According to r2SCAN meta-GGA, Ti2W3B6 (I41md) has a modulus of rigidity of 234 GPa and an E-modulus of 562 GPa.